ZrBeB (space group P-6m2), (10-11) surface | the study of adsorption in BEEF-vdW (on RPBE's structures) | spread of the adsorption energy of H over BEEF-vdW's ensemble: 0.09 eV | spread of the adsorption energy of OH over BEEF-vdW's ensemble: 0.27 eV | spread of the adsorption energy of H less that of OH over BEEF-vdW's ensemble: 0.19 eV
Pt4Cu3Al (space group I4/mmm), (114) surface, slab: large | the study of adsorption in BEEF-vdW (on RPBE's structures) | spread of the adsorption energy of H over BEEF-vdW's ensemble: 0.09 eV | spread of the adsorption energy of S over BEEF-vdW's ensemble: 0.20 eV | spread of the adsorption energy of H less that of S over BEEF-vdW's ensemble: 0.15 eV
orthorhombic Ga3 Ir1 Sr1 (space group No. 63), (110) face | the study of adsorption in BEEF-vdW (on RPBE's structures) | spread of the adsorption energy of H over BEEF-vdW's ensemble: 0.12 eV | spread of the adsorption energy of S over BEEF-vdW's ensemble: 0.12 eV | spread of the adsorption energy of H less that of S over BEEF-vdW's ensemble: 0.15 eV
orthorhombic Ir1 Nd2 (space group No. 62), (001) face | the study of adsorption in BEEF-vdW (on RPBE's structures) | spread of the adsorption energy of H over BEEF-vdW's ensemble: 0.07 eV | spread of the adsorption energy of CO over BEEF-vdW's ensemble: 0.20 eV | spread of the adsorption energy of H less that of CO over BEEF-vdW's ensemble: 0.14 eV
orthorhombic Fe1 Mn3 (space group No. 47), (110) face | the study of adsorption in BEEF-vdW (on RPBE's structures) | spread of the adsorption energy of H over BEEF-vdW's ensemble: 0.08 eV | spread of the adsorption energy of N over BEEF-vdW's ensemble: 0.34 eV | spread of the adsorption energy of H less that of N over BEEF-vdW's ensemble: 0.28 eV
Ti4VSi3 (space group I4/mcm), (101) surface | the study of adsorption in BEEF-vdW (on RPBE's structures) | spread of the adsorption energy of H over BEEF-vdW's ensemble: 0.07 eV | spread of the adsorption energy of OH over BEEF-vdW's ensemble: 0.26 eV | spread of the adsorption energy of H less that of OH over BEEF-vdW's ensemble: 0.20 eV
TaRuB (space group Pmma), (311) surface, slab: large | the study of adsorption in BEEF-vdW (on RPBE's structures) | spread of the adsorption energy of H over BEEF-vdW's ensemble: 0.07 eV | spread of the adsorption energy of N over BEEF-vdW's ensemble: 0.24 eV | spread of the adsorption energy of H less that of N over BEEF-vdW's ensemble: 0.26 eV
Cu2ZrTe3 (space group C2/m), (20-1) surface | the study of adsorption in BEEF-vdW (on RPBE's structures) | spread of the adsorption energy of H over BEEF-vdW's ensemble: 0.13 eV
cubic Ta1 Tc1 (space group No. 221), (110) face | the study of adsorption in BEEF-vdW (on RPBE's structures) | spread of the adsorption energy of H over BEEF-vdW's ensemble: 0.06 eV
Ta7Co6 mu phase, (0001) face | the study of adsorption in BEEF-vdW (on RPBE's structures) | spread of the adsorption energy of H over BEEF-vdW's ensemble: 0.05 eV
NbSn (space group P213), (100) surface | the study of adsorption in BEEF-vdW (on RPBE's structures) | spread of the adsorption energy of H over BEEF-vdW's ensemble: 0.08 eV | spread of the adsorption energy of N over BEEF-vdW's ensemble: 0.19 eV | spread of the adsorption energy of H less that of N over BEEF-vdW's ensemble: 0.16 eV
orthorhombic Hf1 N2 Ta1 (space group No. 57), (010) face | the study of adsorption in BEEF-vdW (on RPBE's structures) | spread of the adsorption energy of H over BEEF-vdW's ensemble: 0.07 eV
cubic Li3 Pd1 (space group No. 225), (111) face | the study of adsorption in BEEF-vdW (on RPBE's structures) | spread of the adsorption energy of H over BEEF-vdW's ensemble: 0.08 eV | spread of the adsorption energy of S over BEEF-vdW's ensemble: 0.26 eV | spread of the adsorption energy of H less that of S over BEEF-vdW's ensemble: 0.23 eV
Nb2Se (space group C2/m), (001) surface | the study of adsorption in BEEF-vdW (on RPBE's structures) | spread of the adsorption energy of H over BEEF-vdW's ensemble: 0.11 eV
orthorhombic Si6 Tc1 Ti2 (space group No. 21), (131) face | the study of adsorption in BEEF-vdW (on RPBE's structures) | spread of the adsorption energy of H over BEEF-vdW's ensemble: 0.06 eV | spread of the adsorption energy of S over BEEF-vdW's ensemble: 0.13 eV | spread of the adsorption energy of H less that of S over BEEF-vdW's ensemble: 0.12 eV
cubic Ni7 Si1 (space group No. 225), (111) face | the study of adsorption in BEEF-vdW (on RPBE's structures) | spread of the adsorption energy of H over BEEF-vdW's ensemble: 0.08 eV | spread of the adsorption energy of S over BEEF-vdW's ensemble: 0.18 eV | spread of the adsorption energy of H less that of S over BEEF-vdW's ensemble: 0.14 eV
NbNiAs (space group Pnma), (210) surface | the study of adsorption in BEEF-vdW (on RPBE's structures) | spread of the adsorption energy of H over BEEF-vdW's ensemble: 0.07 eV | spread of the adsorption energy of S over BEEF-vdW's ensemble: 0.18 eV | spread of the adsorption energy of H less that of S over BEEF-vdW's ensemble: 0.13 eV
cubic Pt3 V1 (space group No. 221), (111) face | the study of adsorption in BEEF-vdW (on RPBE's structures) | spread of the adsorption energy of H over BEEF-vdW's ensemble: 0.10 eV | spread of the adsorption energy of O over BEEF-vdW's ensemble: 0.27 eV | spread of the adsorption energy of H less that of O over BEEF-vdW's ensemble: 0.33 eV
monoclinic Pd7 Te3 (space group No. 12), (11-2) face | the study of adsorption in BEEF-vdW (on RPBE's structures) | spread of the adsorption energy of H over BEEF-vdW's ensemble: 0.12 eV | spread of the adsorption energy of S over BEEF-vdW's ensemble: 0.21 eV | spread of the adsorption energy of H less that of S over BEEF-vdW's ensemble: 0.13 eV
tetragonal Li4 Pd3 (space group No. 139), (001) face | the study of adsorption in BEEF-vdW (on RPBE's structures) | spread of the adsorption energy of H over BEEF-vdW's ensemble: 0.16 eV | spread of the adsorption energy of S over BEEF-vdW's ensemble: 0.19 eV | spread of the adsorption energy of H less that of S over BEEF-vdW's ensemble: 0.21 eV
orthorhombic Au2 Ge1 In1 (space group No. 59), (001) face | the study of adsorption in BEEF-vdW (on RPBE's structures) | spread of the adsorption energy of H over BEEF-vdW's ensemble: 0.12 eV | spread of the adsorption energy of CO over BEEF-vdW's ensemble: 0.05 eV | spread of the adsorption energy of H less that of CO over BEEF-vdW's ensemble: 0.13 eV
AlRu2O6 (space group P321), (10-10) surface | the study of adsorption in BEEF-vdW (on RPBE's structures) | spread of the adsorption energy of H over BEEF-vdW's ensemble: 0.19 eV | spread of the adsorption energy of S over BEEF-vdW's ensemble: 0.24 eV | spread of the adsorption energy of H less that of S over BEEF-vdW's ensemble: 0.13 eV
orthorhombic Cu2 Ge1 Te3 (space group No. 44), (010) face, slab: large | the study of adsorption in BEEF-vdW (on RPBE's structures) | spread of the adsorption energy of H over BEEF-vdW's ensemble: 0.20 eV
CsPd4Bi12 (space group Im-3), (100) surface | the study of adsorption in BEEF-vdW (on RPBE's structures) | spread of the adsorption energy of H over BEEF-vdW's ensemble: 0.07 eV | spread of the adsorption energy of CO over BEEF-vdW's ensemble: 0.11 eV | spread of the adsorption energy of H less that of CO over BEEF-vdW's ensemble: 0.08 eV
tetragonal Ba1 Ge2 Ni2 (space group No. 139), (001) face | the study of adsorption in BEEF-vdW (on RPBE's structures) | spread of the adsorption energy of H over BEEF-vdW's ensemble: 0.07 eV | spread of the adsorption energy of S over BEEF-vdW's ensemble: 0.15 eV | spread of the adsorption energy of H less that of S over BEEF-vdW's ensemble: 0.15 eV
β-SrSi2 (space group I41/amd), (112) surface | the study of adsorption in BEEF-vdW (on RPBE's structures) | spread of the adsorption energy of H over BEEF-vdW's ensemble: 0.07 eV | spread of the adsorption energy of CO over BEEF-vdW's ensemble: 0.15 eV | spread of the adsorption energy of H less that of CO over BEEF-vdW's ensemble: 0.11 eV
orthorhombic Pd1 Si1 Ti1 (space group No. 62), (210) face | the study of adsorption in BEEF-vdW (on RPBE's structures) | spread of the adsorption energy of H over BEEF-vdW's ensemble: 0.08 eV | spread of the adsorption energy of S over BEEF-vdW's ensemble: 0.14 eV | spread of the adsorption energy of H less that of S over BEEF-vdW's ensemble: 0.17 eV
tetragonal Ir5 Ru3 (space group No. 119), (114) face | the study of adsorption in BEEF-vdW (on RPBE's structures) | spread of the adsorption energy of H over BEEF-vdW's ensemble: 0.07 eV | spread of the adsorption energy of S over BEEF-vdW's ensemble: 0.18 eV | spread of the adsorption energy of H less that of S over BEEF-vdW's ensemble: 0.15 eV
tetragonal Ge10 Rh4 Tm5 (space group No. 127), (221) face | the study of adsorption in BEEF-vdW (on RPBE's structures) | spread of the adsorption energy of H over BEEF-vdW's ensemble: 0.07 eV | spread of the adsorption energy of CO over BEEF-vdW's ensemble: 0.13 eV | spread of the adsorption energy of H less that of CO over BEEF-vdW's ensemble: 0.10 eV
Heusler Co2TiSn (space group Fm-3m), (110) surface | the study of adsorption in BEEF-vdW (on RPBE's structures) | spread of the adsorption energy of H over BEEF-vdW's ensemble: 0.06 eV | spread of the adsorption energy of CH3 over BEEF-vdW's ensemble: 0.13 eV | spread of the adsorption energy of H less that of CH3 over BEEF-vdW's ensemble: 0.08 eV
tetragonal Pd5 Si1 Zr1 (space group No. 123), (001) face | the study of adsorption in BEEF-vdW (on RPBE's structures) | spread of the adsorption energy of H over BEEF-vdW's ensemble: 0.07 eV | spread of the adsorption energy of CO over BEEF-vdW's ensemble: 0.16 eV | spread of the adsorption energy of H less that of CO over BEEF-vdW's ensemble: 0.14 eV
LiDy2Pd5 (space group I4/mmm), (101) surface | the study of adsorption in BEEF-vdW (on RPBE's structures) | spread of the adsorption energy of H over BEEF-vdW's ensemble: 0.19 eV